Simulation summary

According to PET-MAD-S 1.6 (machine-learned potential), a Mg-on-Li substitution in LiCdPSe4 [I-4] (1 in every 5 substituted) has a substitutional energy of 0.1 eV.

According to r2SCAN meta-GGA, the (11-20) surface plane of Mo2Ru4CuAl [R-3m] (t_film = 10.6 Å) has a DOS near EF (about ±0.2 eV) of 0.539 states/eV per atom.

According to WC, a Sn-on-Ge substitution in thortveitite-type Sc2Ge2O7 (1 in every 6 substituted) (remark: doubtful: it includes the strain energy of another functional's geometry) has a substitutional energy of 1.0 eV.

According to r2SCAN+SOC, the neutral N interstitial in Y6Sb5Se [C2/m] (supercell of 36 atoms) has a DOS near EF (about ±0.4 eV) of 0.188 states/eV per atom.

According to r2SCAN meta-GGA, an As-on-Ge substitution in CoGaGe [Pnma] (12.5% As doping) has an a of 7.804 Å, a b lattice parameter of 3.994 Å, a unit-cell edge length c of 5.556 Å, a ⟨dNN⟩ (dopant site, 10-fold coordination) of 2.659 Å and a ΔV_atom/V_atom of 0.532 %.

At the rVV10 level, InGaSe3 [C2/m] shows a ΔEf of -0.5 eV atom⁻¹.

At the r2SCAN meta-GGA level, the (100) surface plane of BaAg2InSe4 [I-42m] (t_film = 10.8 Å) shows a γ_surf of 0.4 J/m².

According to DFT (PBEsol), the (311) surface of L12 PdCu3 [Pm-3m] (6.6 Å film) has a γ_surf of 2.0 J/m².

According to rev-vdW-DF2, the (100) surface plane of Ti2TaNbN4 [I4/mmm] (t_film = 10.8 Å) has a calculated band gap of 0.0 eV.

At the v2-sregTM level, a film, in (110) orientation, of MgScRhPd (approx. thickness 11 Å, Li instead of the outermost Mg) shows a DOS near EF (about ±0.2 eV) of 0.457 states/eV per atom.

At the HSE06 hybrid DFT level, a neutral Te vacancy (next to 2 Cd and 2 Pb) in PbCd5S3Te3 [Cm] (supercell of 36 atoms) shows an average displacement of first-nearest-neighbor atoms away from the defect site of -0.635 Å and a greatest distance moved by any host atom of 1.137 Å.

According to HSE06 hybrid DFT, the (10-10) surface plane of TaAgS2 [P63/mmc] (t_film = 8.5 Å) has a work function Φ of 4.3 eV.